First-principles data

Pt₂NiCuAl₅ [P3m1, #156] (+1.5% uniaxial strain along [0001]) was studied in PET-MAD-S 1.6 (machine-learned potential), where its strain energy equals 1.064 meV/atom and its σ (uniaxial, tension positive) equals 1.415 GPa. Within r²SCAN, Cs2PtI6 [Fm-3m] (+2.4% biaxial strain in the (111) plane) is found to have a strain energy of 3.064 meV/atom and an average in-plane stress (σxx + σyy)/2 (tensile > 0) of 0.433 GPa. Sr2TiSnO6 [I4/m] (+3% uniaxial strain along [001], other dimensions held) was studied in rigid-ion Morse (force field) (remark: doubtful), where its strain energy equals 8.486 meV/atom and its σ (uniaxial, tension positive) equals 6.730 GPa. Within PBEsol+D3, Cd3ZnS3Se [R3m] (+2.4% biaxial strain in the (10-10) plane) is found to have a strain energy of 7.366 meV/atom and an average in-plane stress (σxx + σyy)/2 (tensile > 0) of 2.149 GPa.